Calculated properties

* TiN(001)/a-Al2O3/TiN(001) MIM structure with 5.2 added oxygen atoms per nm², La on Al's site (3.6 Å into the amorphous Al2O3 from the electrode's outer plane; nearest its centre are La at 0.0 Å, O at 2.3 Å and O at 2.4 Å) in a stack: PBEsol on r2SCAN geometries (remark: atoms' shifts narrowly missed their lab check; one small model of the interface; the stack has a lower, rebuilt form; includes a wider rearrangement of the stack; atoms move off their sites) defect-induced initial-state O 1s CLS of a single atom at 2.3 Å from the centre of the defect -0.10 eV, defect-induced initial-state O 1s CLS of a single atom at 2.4 Å from the centre of the defect 0.08 eV, defect-induced initial-state O 1s CLS of a single atom at 2.5 Å from the centre of the defect -0.09 eV, initial-state O 1s core-level shift (CLS) in binding energy due to the defect for a single atom at 2.6 Å from its centre (lower in value of 2 inequivalent sites there) 0.51 eV, initial-state O 1s core-electron binding energy shift (ΔCEBE) induced by the defect on one atom lying 2.6 Å from its centre, the higher in value of 2 classes at that radius 0.81 eV, initial-state O 1s core-level shift (CLS) in binding energy due to the defect for a single atom at 2.7 Å from its centre (lower in value of 2 inequivalent sites there) 0.28 eV
* O vacancy with 2 added H atoms near the amorphous Al2O3/amorphous InGaZnO4 interface, 5.1 Å into the a-Al2O3 from interface 1: HISS (remark: one site in one model; shallow levels aren't counted; the passivant doesn't stay bonded at the defect) stable charge state at the VBM of amorphous InGaZnO4 4 e, equilibrium charge state at EF = EC in a-InGaZnO4 2 e